DFT results

Formula & Space group & System & Functional & Remark & Result \\
\hline
reaction Rh(acac)(CO)2* → Rh(acac)(CO)* + CO* on Rh(111) & - & acac: acetylacetonate & rev-vdW-DF2 & this method puts whole depositions too far uphill & reaction energy (each species adsorbed separately) -0.12 eV \\
wurtzite GaN & P63mc & B on N's site, charge +4, B relaxed off the site, like an interstitial beside a vacancy, no free-carrier scattering, averaged over directions & r2SCAN + T-matrix and Boltzmann transport & this method missed its lab check on dopants that give free carriers; the defect's scattering is probably a little low; rough, as a distortion around the defect is nearly unstable & threshold defect concentration (lowering the lattice thermal conductivity at 300 K by 10%) 9.1e+17 cm⁻³; threshold defect concentration (lowering the lattice thermal conductivity at 300 K by 50%) 1.5e+19 cm⁻³ \\
magnesium–gallium neutral-atom pair in isolation & - & classical trajectories on the repulsive branch of the lowest potential curve found, at the stated c.m. energy & scalar-relativistic r2SCAN & not checked against measurements & momentum-transfer cross section (at 100 eV) 2.93 Å²; momentum-transfer cross section (at 300 eV) 1.74 Å²; momentum-transfer cross section (at 1000 eV) 0.842 Å²; momentum-transfer cross section (at 3000 eV) 0.386 Å² \\
NiSi & Pnma, #62 & Cl_i diffusion, at the energy minimum Cl displaces one Si atom and sits on its lattice site & r2SCAN & not checked against measurements; the small cell strains the interstitial, raising its energy; the small cell strains the saddle, raising its energy; an unconverged hop may be higher; a lower path may have been missed; reaching this path from the most stable site may cost more & migration barrier for diffusion in three dimensions (without zero-point energy) 1.66 eV; migration barrier for diffusion in three dimensions (with zero-point energy) 1.67 eV \\
an isolated pair of neutral Tc and Os atoms & - & lowest electronic state found & scalar-relativistic r2SCAN & - & energy of the next electron configuration found above the lowest (1.4 Å apart) 0.81 eV; energy of the next electron configuration found above the lowest (1.5 Å apart) 0.83 eV; energy of the next electron configuration found above the lowest (1.6 Å apart) 0.70 eV; energy of the next electron configuration found above the lowest (1.8 Å apart) 0.55 eV; energy of the next electron configuration found above the lowest (2 Å apart) 0.46 eV \\
LaPd3S4 & Pm-3n, #223 & r2SCAN-relaxed structure & LAK + Boltzmann transport with a constant mean free path & not checked against measurements & transverse orbital magnetoresistance Δρ/ρ (averaged over three axes, with field times mean free path at 100 T nm) 3.1 %; transverse orbital magnetoresistance Δρ/ρ (averaged over three axes, with field times mean free path at 1000 T nm) 71 %; longitudinal orbital magnetoresistance Δρ/ρ (averaged over three axes, with field times mean free path at 100 T nm) 1.7 %; longitudinal orbital magnetoresistance Δρ/ρ (averaged over three axes, with field times mean free path at 1000 T nm) 17 % \\
three-Al-backed N dangling-bond trap near the Al2O3-on-Al0.25Ga0.75N(0001) interface & - & 1.1 Å into the Al0.25Ga0.75N from interface 2, the N face, (000-1), of Al0.25Ga0.75N against Al2O3, total charge 0, reaction: N• + H2 → N-H + H & RPBE & one path at one site in one model; the start was held apart, and is no minimum; the H2 is bound to the site; the released atom ends up bonded, not free; a doubtful saddle; no saddle lies above both ends; not checked against measurements & forward barrier 0.00 eV \\
ordered Hf0.5Zr0.5O2 & Cmmm, #65 & H interstitial & HSE06 & a lower state may be missing; the carriers may be the host's own; a further charge may be stable & highest stable charge 1 e \\
Ru(0001) with a quarter monolayer of atomic oxygen adsorbed at hcp hollows in a (2×2) arrangement & - & N atom (bonded to 3 F, and to Ru of the surface) of intact adsorbed NF3, 0.99 nm⁻² coverage & PBEsol ΔSCF on r2SCAN+rVV10 geometries & its lab check passed, but had no case like this; at best metastable, as a reacted form is lower & core-level N 1s binding energy (from the Fermi level, calibrated to one measured line) 405.00 eV \\
dried amorphous SiO2, with strained, exposed Si and 1.4 free OH per nm² & - & surface O atom (bonded to 3 Si; 3.6 Å below the adsorbate-free surface's top heavy atom) beside intact adsorbed BF3, coverage 0.69 per nm² & HSE06 ΔSCF on r2SCAN+rVV10 geometries & its lab check passed, but had no case like this; one small patch, and a learned potential made the glass; the surface is metastable, as it has a lower form; at best metastable, as a reacted form is lower & core-level O 1s binding energy (from the vacuum level of the adsorbate-free surface, calibrated to one measured line) 539.38 eV; core-level O 1s binding-energy shift (relative to the substrate's own line) 1.22 eV \\
polar orthorhombic HfO2 (space group 29) with cation-site Ca at 6.25% and compensating O vacancies on 3.12% of the O sublattice & - & σ = 0, one Hf30Ca2O62 SQS supercell, coherent polarization reversal with polar/spacer layer exchange & r2SCAN & not checked against measurements & switching barrier 66.8 meV per formula unit; energy of the reversed state relative to the start, with the dopants left in place 43.1 meV per formula unit; spontaneous polarization (half the charge switched along c) 44.9 μC/cm² \\
Nb-substituted InGaZnO4 (R3m, 25% of the Zn sublattice, 3.1×10²¹ cm⁻³) & - & Ga and Zn ordered into separate layers, periodic impurities in the neutral charge state, lattice vectors from r2SCAN before doping, SOC off & r2SCAN & the same calculation in HSE06 missed its lab check & rise of the absorption edge (undoped host with as many electrons in rigid bands) 1.984 eV; optical effective mass (undoped host with as many electrons in rigid bands) 0.659 m_e; unscreened plasma energy (undoped host with as many electrons in rigid bands) 2.53 eV \\
gaseous ZnMe(OMe) & - & name: methoxo(methyl)zinc & binary-encounter-Bethe (BEB) theory on Hartree-Fock orbitals with an ωB97M-V threshold & not checked against measurements & total electron-impact ionization cross section at 10 eV 0.0670 Å²; total electron-impact ionization cross section at 12 eV 0.436 Å²; total electron-impact ionization cross section at 15 eV 1.28 Å²; total electron-impact ionization cross section at 20 eV 3.34 Å²; total electron-impact ionization cross section at 30 eV 6.47 Å²; total electron-impact ionization cross section at 50 eV 9.32 Å² \\
the reaction AlH3(N(CH3)3)* → AlH3* + N(CH3)3* on Al/Ni-terminated NiAl(110) precovered with 8.5 CO per nm² & - & 0.94 nm² cell & optB88-vdW//rev-vdW-DF2 & the same calculation in rev-vdW-DF2 missed its lab check on clean surfaces' barriers; only an estimate, as no saddle converged & activation barrier from the adsorbed reactant 1.31 eV; energy of the transition state relative to the gas-phase reactant 0.39 eV \\
Co occupying Al sites at the (211) twin boundary of θ-CuAl2 & - & replacing aluminum 0.9 Å from the grain-boundary plane, one solute atom for every 0.74 nm² & r2SCAN & not checked against measurements & segregation energy from a substitutional site in bulk CuAl2 (negative if bound) -0.44 eV \\
polar orthorhombic HfO2 (space group 29) with cation-site Al at 6.25% and compensating O vacancies on 1.56% of the O sublattice & - & biaxially strained (+1%) (111) film, one Hf30Al2O63 special quasi-random supercell, monodomain state, direction 1 the long axis and direction 3 the polar axis, with P measured from fluorite & r2SCAN & not checked against measurements & piezoelectric constant d33,f of a clamped film (along its normal) -2.04 pm/V \\
monoclinic HfO2 & P2_1/c, #14 & Au interstitial, charge +3, atom: Au with 4 O at 1.98 to 1.99 Å and 2 Hf at 2.64 Å, part of the defect & r2SCAN & - & Bader charge of Au (ground state) 0.98 e \\
the gas-phase dissociative ionization e⁻ + CoI(CO)2 → Co(CO)2 + I⁺ + 2 e⁻ & - & - & CCSD(T)//ωB97X-D3(BJ) & not checked against measurements; includes a large, rough spin-orbit shift & thermochemical threshold energy at 0 K 12.75 eV \\
cadmium–lanthanum neutral-atom pair in isolation & - & most stable electronic state found & scalar-relativistic r2SCAN & - & highest occupied orbital energy (1.4 Å apart) -2.94 eV; highest occupied orbital energy (1.5 Å apart) -2.71 eV; highest occupied orbital energy (1.6 Å apart) -2.89 eV; highest occupied orbital energy (1.8 Å apart) -3.01 eV; highest occupied orbital energy (2 Å apart) -3.07 eV; highest occupied orbital energy (2.2 Å apart) -3.13 eV \\
In-Ga-Zn oxide (amorphous, 2:1:2 metal atomic ratio) & - & O atom (bonded to 4 In and 1 Zn; 3.76 Å from the defect) at an O vacancy holding one H (charge -1; as H on metal; the missing O was bonded to 2 Ga and 1 Zn; nearest metals Zn at 1.7 Å, Ga at 1.8 Å, Ga at 2.6 Å, Zn at 2.9 Å and In at 3.2 Å) & LAK on r2SCAN geometries & such values missed their lab check; a learned potential made the glass; it may ionize in a larger cell; metals trap two of the electrons, and in HSE06 such forms are almost never as stable as charge +1; includes a lasting rearrangement of the glass & quadrupole coupling C_Q of ¹⁷O 1.42 MHz \\
Pca2_1 Hf0.5Zr0.5O2:(La,Ge) with 6.25% La and 3.12% Ge on the cation sublattice and 1.56% charge-compensating V_O on the O sublattice & - & stress-free, one Zr15Hf14La2GeO63 SQS, most favourable unconstrained ferroelectric reversal path identified in a cell of 32 f.u. & PBEsol & not checked against measurements & switching barrier 23.0 meV per formula unit \\
c-Si & - & complex of Sb on a lattice site and the Cl interstitial, overall spin moment 1 μB when the defect charge is +1, 0 μB when it is 0, metastable arrangement when it is 0 & HISS & one charge is never the lowest (negative U); the pair isn't bound at some charges; such values missed their lab check & vertical emission energy if radiative (electron capture at charge +1) 0.07 eV; vertical photoionization energy (electron release from charge 0) 0.65 eV; vertical emission energy if radiative (hole capture at charge 0) 0.77 eV; vertical photoionization energy (hole release from charge +1) 1.35 eV \\
gas-phase dissociative electron attachment e⁻ + InMe2(nPr) → InMe(nPr)⁻ + CH3 & - & - & B2GP-PLYP-D3(BJ)//ωB97X-D3(BJ) & not checked against measurements & thermochemical threshold energy at 0 K 1.39 eV \\
Pt & Fm-3m & Sn on Pt's site at the coherent twin boundary on (111) & r2SCAN & this method missed its lab check & change in the fault energy per 1% of sites (estimated for a dilute random solution) -2.7 mJ/m² \\
H2S adsorbate on the clean (110) surface of copper & - & molecularly adsorbed at 0.93 per nm² & RPBE & the same calculation in r2SCAN+rVV10 missed its lab check & adsorption energy (negative if bound) -0.22 eV \\
SiO2 on Si(001) under 1.5% biaxial tension & - & model's 87 Si atoms bonded to four Si in the Si in a stack & PBEsol on HSE06 geometries & atoms' shifts narrowly missed their lab check; one small model of the interface; the frozen core made Si's shifts 12% too large in test molecules & mean initial-state Si 2p binding-energy shift (relative to the mean line inside the Si) -0.04 eV; lowest initial-state Si 2p binding-energy shift (relative to the mean line inside the Si) -0.46 eV; highest initial-state Si 2p binding-energy shift (relative to the mean line inside the Si) 0.22 eV \\
gaseous WHF5 & - & name: pentafluorohydridotungsten & ωB97X-D3(BJ) & - & zero-point energy 0.569 eV; lowest harmonic wavenumber 6 cm-1; highest harmonic wavenumber 2139 cm-1 \\
gaseous Ni(mmp)2 & - & mmp: 1-methoxy-2-methyl-2-propoxo & ωB97M-V//PBE0-D3(BJ) & - & energy of the broken-symmetry singlet relative to the triplet 25.0 kJ/mol \\
H adatom on Ir(211) precovered with 3.7 N atoms per nm² & - & surface cell area 1.09 nm² & optB88-vdW//rev-vdW-DF2 & the same calculation in rev-vdW-DF2 missed its lab check on clean surfaces & formation energy (against H2(g)) -0.33 eV; change in adsorption energy from the clean surface (positive if weaker) 0.38 eV \\
In-Zn-O in the amorphous phase (In:Zn at. ratio 1:2) & - & O atom (neighbours Zn at 2.00 Å (which has 4 O), Zn at 2.07 Å (4 O), In at 2.13 Å (3 O), In at 2.22 Å (5 O); 5.96 Å from the defect) at an O vacancy holding one H (charge 0; as H on metal; the missing O was bonded to 4 Zn; nearest metals Zn at 1.7 Å, Zn at 1.8 Å, Zn at 2.3 Å, Zn at 3.2 Å and Zn at 3.4 Å) & HSE06 on r2SCAN geometries & not checked against measurements; a learned potential made the glass; this form is never the stable one in HSE06 & isotropic ¹⁷O hyperfine coupling -52.7 MHz; principal ¹⁷O hyperfine value (smallest in size) -39.6 MHz; principal ¹⁷O hyperfine value (middle in size) -40.3 MHz; principal ¹⁷O hyperfine value (largest in size) -78.1 MHz \\
adsorbed CH2OH on the Al-terminated γ-TiAl(110) surface & - & - & rev-vdW-DF2 & - & shortest bond from adsorbate C to surface Al 2.05 Å; shortest bond from adsorbate O to surface Al 1.95 Å; C-H bond length within the adsorbate 1.10 Å; C-O bond length within the adsorbate 1.51 Å; O-H bond length within the adsorbate 0.98 Å \\
bare W(110) slab & - & reaction Mo(C6H6)2 → C12H11Mo* + H* (by C-H scission) at a full inhibitor layer of (dimethylamino)trimethylsilane (bound by SiMe3(NMe2) → SiC5H14N* + ½ H2; 2.0 per nm²), 1.48 nm² surface unit cell, gas-phase pressure of 10 Pa & transition-state theory on optB88-vdW//r2SCAN+rVV10 & not checked against measurements; a structure isn't fully relaxed; the inhibitors move aside, over an unknown barrier; with estimated vibrations & log10 of the reaction probability per collision (250 °C) -14.1 \\